Calculations on a defect pair of substitutional Mg and substitutional N (Mg_C–N_C) in cubic diamond (C) (charge +1, C3v symmetry) with RPBE at r²SCAN's lattice yield a mean N–C distance (defect N to 3 C neighbours) of 1.488 Å.